Relaxed structures from a DFT study of these cases:
- an N vacancy with added O near the interface of SiO2 on Si3N4
- an N vacancy near the interface of SiO2 on Si3N4

They can include metastable forms and reference structures, such as a clean host or a free molecule. Learned potentials proposed many of the starting structures, and made any amorphous part.

A periodic cell (H11N80O76Si97, net moment 1 μB), relaxed in HSE06:
264
Lattice="11.3 0 0 0 11.3 0 0.0291 0.0511 25.4063" pbc="T T T"
O 6.315 10.136 0.136
Si 6.887 8.619 0.236
N 1.811 6.466 0.347
Si 3.233 9.72 0.306
O 10.519 10.58 0.32
O 9.012 5.905 0.359
N 10.736 7.862 0.425
Si 9.648 2.241 0.688
O 5.018 5.908 0.787
N 4.209 8.358 0.806
O 11.099 2.935 0.937
N 1.695 9.258 0.875
Si 1.172 2.018 1.054
Si 6.148 4.783 1.076
N 3.794 11.134 1.09
N 8.317 3.085 1.29
Si 3.498 3.827 1.327
Si 5.525 10.899 1.284
Si 10.027 6.611 1.4
N 6.285 1.025 1.624
O 2.572 2.539 1.678
N 5.107 3.503 1.723
N 9.281 0.861 1.823
N 6.646 7.956 1.817
Si 10.64 11.121 1.878
N 11.218 5.5 1.996
Si 1.538 6.127 1.966
Si 7.793 1.587 2.075
N 0.697 0.875 2.207
N 2.732 4.959 2.337
N 7.133 5.271 2.418
Si 5.05 8.405 2.364
Si 1.32 9.185 2.57
Si 5.536 2.146 2.722
Si 8.054 3.883 2.8
N 11 9.765 2.849
N 5.219 10.042 2.799
Si 7.413 6.912 2.934
N 9.168 7.106 2.882
H 10.287 9.049 2.936
Si 3.771 11.009 2.884
N 1.485 7.535 3.074
N 7.093 2.538 3.41
Si 10.995 4.605 3.448
H 3.642 6.856 3.429
N 2.397 10.173 3.51
N 4.323 1.256 3.632
N 0.891 3.413 3.73
N 9.512 3.825 3.732
N 4.415 7.46 3.659
Si 0.724 1.682 3.819
Si 2.392 4.229 3.844
H 9.751 1.876 4.09
N 10.48 1.274 4.439
Si 9.675 6.707 4.511
N 11.176 5.981 4.633
N 6.832 7.355 4.555
N 2.423 5.654 4.727
Si 1.354 6.907 4.719
N 1.971 1.128 4.894
N 3.432 3.511 4.996
Si 3.533 1.849 5.1
N 8.46 5.538 5.077
Si 5.247 7.173 5.128
Si 1.899 10.705 5.094
H 7.438 2.443 5.195
Si 9.047 4.008 5.451
N 0.331 10.411 5.67
Si 10.29 0.308 5.774
N 9.277 7.765 5.82
Si 7.801 6.824 5.884
N 8.079 2.699 5.956
Si 3.305 4.976 5.962
N 4.87 5.641 6.001
N 1.864 7.685 6.207
N 3.071 10.128 6.238
N 8.93 10.674 6.258
H 10.837 5.009 6.388
H 5.545 10.649 6.432
N 5.069 8.251 6.507
N 4.177 1.521 6.68
N 10.165 4.305 6.668
Si 3.367 8.505 6.781
Si 9.309 9.073 6.867
Si 4.271 11.12 6.968
N 10.725 0.845 7.319
N 7.018 6.516 7.347
N 2.275 5.166 7.373
Si 5.799 5.246 7.407
Si 0.358 10.637 7.375
Si 7.474 2.472 7.542
N 6.067 3.521 7.633
Si 1.836 6.795 7.746
N 7.706 9.138 7.695
Si 7.982 10.873 7.728
Si 6.351 8.097 7.771
N 6.8 0.852 7.905
N 10.765 9.28 7.942
N 1.631 0.217 8.133
Si 4.673 2.541 8.079
N 0.581 3.152 8.288
Si 10.248 3.787 8.258
N 3.183 7.688 8.319
Si 0.524 1.49 8.417
N 8.925 2.699 8.512
Si 1.955 4.062 8.634
N 4.204 10.84 8.693
N 4.905 5.512 8.821
N 3.266 3.085 8.878
N 0.595 6.97 8.952
Si 5.651 0.369 9.214
N 8.865 11.127 9.183
Si 0.243 8.623 9.308
Si 4.321 6.992 9.422
N 5.689 8.071 9.361
Si 2.587 10.985 9.428
Si 9.395 1.428 9.579
H 5.264 4.942 9.577
N 10.228 4.86 9.594
N 5.093 1.855 9.699
N 1.68 9.579 9.869
N 11.076 1.249 9.977
H 9.352 4.92 10.091
N 1.71 4.835 10.164
Si 0.252 5.752 10.201
N 6.433 10.628 10.275
Si 3.564 2.299 10.416
N 2.402 1.004 10.664
Si 5.854 9.09 10.699
Si 8.014 11.147 10.66
N 10.908 8.727 10.904
N 8.409 1.534 10.962
N 3.885 6.476 11.025
H 8.804 7.091 11.034
Si 2.941 5.029 11.343
Si 0.635 0.867 11.386
O 4.366 9.009 11.386
Si 1.183 9.249 11.473
N 3.668 3.475 11.711
N 11.176 6.286 11.83
Si 9.982 7.574 11.775
O 6.837 8.733 11.96
Si 3.786 7.713 12.251
N 0.999 10.71 12.309
N 8.537 10.723 12.251
N 2.062 8.04 12.362
Si 9.004 1.125 12.487
N 10.704 1.546 12.605
O 2.244 5.435 12.77
O 5.511 4.825 12.946
Si 1.177 6.644 12.909
Si 7.225 9.946 13.014
N 5.887 11.067 13.134
Si 4.491 3.573 13.272
N 9.607 8.208 13.318
H 10.108 9.075 13.471
O 7.979 1.62 13.661
O 5.413 2.32 13.662
N 4.735 7.261 13.708
Si 4.4 10.379 13.726
O 3.135 0.106 13.85
Si 5.998 6.05 13.891
O 7.483 6.762 13.873
Si 1.611 10.804 13.897
Si 6.451 1.161 14.002
Si 11.291 1.858 14.159
O 1.145 2.981 14.154
O 0.832 6.9 14.483
Si 8.401 7.979 14.507
O 3.524 3.749 14.606
N 7.475 9.433 14.649
O 0.657 0.487 14.716
O 1.534 9.419 14.678
O 10.167 2.242 15.233
O 6.142 5.238 15.296
Si 4.52 8.005 15.283
N 4.783 9.687 15.256
Si 2.178 3.255 15.387
Si 1.535 8.01 15.447
O 6.424 0.568 15.528
O 3.051 7.582 15.781
Si 6.339 10.235 15.762
O 9.097 7.814 15.956
O 2.38 1.849 16.213
O 1.429 4.314 16.415
O 5.627 7.444 16.355
Si 6.314 6.005 16.703
Si 10.185 2.023 16.831
O 10.489 5.838 16.825
O 0.841 8.235 16.878
O 8.723 1.508 17.22
Si 9.28 6.828 17.223
O 0.065 1.048 17.319
O 7.813 6.124 17.304
Si 1.667 0.916 17.378
Si 0.151 4.67 17.391
O 6.38 10.024 17.374
O 1.926 10.595 17.481
O 10.458 3.419 17.559
O 5.476 5.137 17.731
Si 1.208 9.259 18.093
O 4.721 2.796 18.363
Si 7.985 1.823 18.613
O 7.312 3.296 18.596
O 4.405 0.158 18.742
O 2.297 1.585 18.713
Si 5.824 3.928 18.726
O 9.628 7.534 18.654
O 11.077 9.699 18.717
Si 5.888 10.811 18.709
O 6.815 0.792 18.883
O 0.587 5.079 18.878
Si 3.86 1.646 19.113
O 2.092 8.421 19.191
Si 9.967 8.859 19.545
O 9.082 1.533 19.754
O 8.56 9.6 19.804
O 6.038 9.88 20.028
O 5.751 4.644 20.164
O 3.843 6.577 20.192
Si 0.747 4.965 20.479
Si 2.509 7.477 20.463
O 3.944 2.117 20.655
O 1.854 3.811 20.707
O 1.32 6.438 20.893
Si 7.396 9.857 20.915
O 10.617 8.756 21.042
Si 4.845 5.628 21.066
Si 9.002 1 21.279
O 10.672 4.542 21.284
Si 3.15 3.247 21.49
O 10.278 0.071 21.617
O 7.713 11.329 21.561
O 2.885 8.445 21.715
O 4.002 4.552 21.942
O 5.796 6.551 21.964
O 7.306 8.706 22.045
O 8.984 2.411 22.075
Si 10.861 9.957 22.134
O 1.138 10.254 22.366
Si 10.072 3.556 22.466
O 2.687 2.464 22.801
Si 6.823 7.389 22.877
O 11.316 2.683 22.99
Si 2.204 9.196 22.962
O 8.092 6.456 23.266
O 10.152 9.456 23.492
Si 1.436 2.939 23.673
O 9.371 4.335 23.703
O 1.475 4.616 23.743
O 1.292 8.138 23.792
O 3.693 6.537 24.01
O 3.234 9.818 24.061
Si 8.347 5.35 24.434
N 6.13 7.771 24.394
Si 2.557 5.498 24.583
H 9.552 1.812 24.722
O 1.529 1.887 24.902
O 6.94 4.743 25.014
Si 4.724 7.154 25.135
Si 9.977 9.263 25.081
O 3.367 4.23 25.186
O 8.458 8.884 25.345
Si 1.092 7.983 25.382

A periodic cell (H11N80O76Si97, charge -1), relaxed in HSE06:
264
Lattice="11.3 0 0 0 11.3 0 0.0291 0.0511 25.4063" pbc="T T T"
O 6.322 10.141 0.132
Si 6.892 8.622 0.23
N 1.817 6.47 0.348
Si 3.243 9.723 0.302
O 10.521 10.585 0.322
O 9.028 5.902 0.353
N 10.744 7.866 0.425
Si 9.655 2.248 0.691
O 5.027 5.91 0.782
N 4.216 8.361 0.801
O 11.106 2.944 0.932
N 1.702 9.266 0.871
Si 1.178 2.025 1.056
Si 6.157 4.785 1.077
N 3.804 11.139 1.085
N 8.327 3.094 1.295
Si 3.505 3.833 1.329
Si 5.533 10.904 1.283
Si 10.034 6.615 1.4
N 6.295 1.03 1.623
O 2.579 2.545 1.676
N 5.114 3.507 1.722
N 9.286 0.868 1.82
N 6.652 7.96 1.809
Si 10.646 11.13 1.881
N 11.225 5.508 1.998
Si 1.545 6.136 1.97
Si 7.801 1.596 2.079
N 0.702 0.883 2.206
N 2.74 4.968 2.333
N 7.141 5.277 2.415
Si 5.057 8.408 2.362
Si 1.33 9.196 2.571
Si 5.544 2.151 2.724
Si 8.064 3.892 2.807
N 11.008 9.773 2.846
N 5.227 10.047 2.794
Si 7.418 6.919 2.933
N 9.173 7.118 2.872
H 10.296 9.056 2.934
Si 3.78 11.017 2.886
N 1.493 7.547 3.072
N 7.1 2.545 3.41
H 3.639 6.867 3.422
Si 11.001 4.623 3.458
N 2.403 10.186 3.508
N 4.333 1.265 3.631
N 4.42 7.461 3.648
N 0.898 3.429 3.727
N 9.518 3.839 3.74
Si 0.732 1.699 3.82
Si 2.4 4.244 3.846
H 9.769 1.928 4.099
N 10.485 1.298 4.427
Si 9.681 6.731 4.508
N 6.829 7.364 4.542
N 11.181 6.003 4.631
N 2.427 5.67 4.721
Si 1.364 6.926 4.727
N 1.984 1.147 4.883
N 3.442 3.531 4.991
Si 3.542 1.869 5.103
N 8.469 5.563 5.064
Si 5.244 7.186 5.128
Si 1.905 10.725 5.098
H 7.432 2.475 5.214
Si 9.049 4.037 5.463
N 0.334 10.447 5.665
Si 10.295 0.345 5.774
N 9.271 7.797 5.8
Si 7.8 6.843 5.874
N 8.073 2.738 5.969
Si 3.304 4.998 5.968
N 4.864 5.664 6.013
N 1.877 7.709 6.202
N 3.075 10.154 6.236
N 8.929 10.719 6.239
H 10.834 5.043 6.411
H 5.542 10.677 6.444
N 5.073 8.279 6.482
N 4.184 1.55 6.677
N 10.161 4.337 6.682
Si 3.377 8.53 6.79
Si 9.304 9.113 6.843
Si 4.267 11.15 6.977
N 10.734 0.889 7.311
N 7.018 6.536 7.331
N 2.275 5.194 7.367
Si 5.778 5.288 7.443
Si 0.359 10.675 7.376
Si 7.468 2.512 7.56
N 6.059 3.561 7.651
Si 6.358 8.121 7.748
N 7.706 9.173 7.657
Si 7.977 10.909 7.715
Si 1.851 6.827 7.756
N 6.797 0.892 7.9
N 10.753 9.312 7.913
N 1.633 0.253 8.133
Si 4.669 2.571 8.092
N 0.585 3.193 8.304
Si 10.25 3.819 8.277
N 3.192 7.724 8.325
Si 0.528 1.528 8.426
N 8.922 2.732 8.527
Si 1.964 4.108 8.651
N 4.195 10.875 8.692
N 3.255 3.103 8.872
N 4.884 5.562 8.858
N 0.583 6.999 8.927
Si 5.646 0.402 9.214
N 8.873 11.154 9.161
N 5.731 8.079 9.318
Si 0.213 8.648 9.287
Si 2.575 11.005 9.442
Si 4.321 7.063 9.496
Si 9.386 1.452 9.589
N 10.237 4.896 9.601
H 5.246 4.986 9.608
N 5.084 1.883 9.707
N 1.626 9.617 9.851
N 11.067 1.283 9.979
H 9.386 4.921 10.141
N 1.751 4.913 10.16
Si 0.27 5.791 10.202
N 6.449 10.646 10.231
Si 3.55 2.339 10.426
Si 5.823 9.124 10.635
Si 8.018 11.14 10.642
N 2.386 1.033 10.671
N 10.855 8.735 10.87
N 8.399 1.524 10.967
H 8.773 7.08 11.049
N 3.909 6.604 11.114
O 4.28 9.085 11.116
Si 0.609 0.874 11.393
Si 2.987 5.143 11.366
Si 1.13 9.254 11.457
N 3.672 3.533 11.695
N 11.164 6.301 11.821
Si 9.961 7.572 11.765
O 6.755 8.706 11.921
N 8.5 10.688 12.232
N 2.003 8.07 12.338
N 0.944 10.713 12.297
Si 3.822 8.03 12.399
Si 8.956 1.092 12.502
N 10.659 1.536 12.615
O 2.218 5.442 12.777
Si 1.175 6.668 12.897
O 5.581 4.748 12.985
Si 7.179 9.895 12.991
N 5.817 10.952 13.124
Si 4.49 3.553 13.255
N 9.602 8.205 13.313
H 10.095 9.076 13.466
O 5.324 2.229 13.603
O 7.892 1.549 13.652
Si 4.333 10.101 13.661
N 4.77 7.167 13.794
O 3.132 11.236 13.813
Si 6.026 5.998 13.92
O 7.517 6.714 13.861
Si 1.589 10.755 13.882
Si 6.349 1.063 13.966
O 1.131 2.969 14.148
Si 11.282 1.839 14.153
O 0.815 6.873 14.482
Si 8.396 7.952 14.497
O 3.524 3.739 14.598
N 7.455 9.392 14.632
O 0.675 0.483 14.705
O 1.426 9.391 14.697
O 10.16 2.217 15.234
O 6.23 5.202 15.337
Si 4.524 7.921 15.336
N 4.757 9.602 15.283
Si 2.178 3.241 15.367
Si 1.51 7.979 15.449
O 6.356 0.52 15.512
Si 6.289 10.185 15.737
O 3.021 7.553 15.804
O 9.082 7.782 15.958
O 2.388 1.837 16.202
O 1.425 4.287 16.412
O 5.597 7.381 16.461
Si 6.335 5.966 16.743
Si 10.191 1.996 16.828
O 10.487 5.815 16.831
O 0.826 8.2 16.897
O 8.734 1.468 17.224
Si 9.283 6.812 17.23
O 0.077 1.028 17.314
Si 1.681 0.892 17.354
Si 0.149 4.644 17.382
O 7.824 6.106 17.376
O 6.392 9.995 17.361
O 1.937 10.571 17.467
O 10.457 3.392 17.562
O 5.494 5.073 17.753
Si 1.221 9.237 18.084
O 4.748 2.743 18.391
Si 7.999 1.777 18.616
O 7.337 3.253 18.629
O 2.31 1.55 18.7
Si 5.846 3.878 18.749
O 9.656 7.527 18.656
O 11.105 9.695 18.735
Si 5.901 10.77 18.692
O 4.415 0.113 18.76
O 6.829 0.749 18.893
O 0.593 5.053 18.872
Si 3.867 1.599 19.119
O 2.111 8.406 19.191
Si 9.991 8.848 19.545
O 9.102 1.492 19.755
O 8.585 9.592 19.809
O 6.057 9.843 20.021
O 5.768 4.604 20.186
O 3.859 6.554 20.193
Si 0.753 4.947 20.468
Si 2.524 7.457 20.454
O 3.93 2.077 20.664
O 1.852 3.787 20.709
O 1.334 6.417 20.885
Si 7.41 9.839 20.908
O 10.63 8.74 21.049
Si 4.857 5.601 21.067
Si 9.013 0.978 21.282
O 10.677 4.531 21.281
Si 3.15 3.223 21.488
O 10.293 0.061 21.633
O 7.724 11.307 21.568
O 2.898 8.422 21.715
O 4.001 4.53 21.939
O 5.804 6.527 21.971
O 7.318 8.687 22.04
O 8.991 2.395 22.07
Si 10.877 9.944 22.134
O 1.156 10.242 22.36
Si 10.075 3.545 22.46
O 2.689 2.457 22.809
Si 6.83 7.377 22.873
O 11.32 2.679 22.993
Si 2.219 9.182 22.957
O 8.101 6.45 23.267
O 10.171 9.45 23.497
Si 1.439 2.938 23.677
O 9.372 4.324 23.697
O 1.477 4.615 23.749
O 1.303 8.132 23.792
O 3.698 6.536 24.01
O 3.246 9.812 24.055
Si 8.357 5.345 24.434
N 6.135 7.772 24.388
Si 2.561 5.5 24.585
H 9.556 1.82 24.724
O 1.533 1.886 24.906
O 6.949 4.742 25.014
Si 4.73 7.156 25.133
Si 9.985 9.266 25.084
O 3.374 4.232 25.187
O 8.463 8.887 25.336
Si 1.1 7.988 25.383
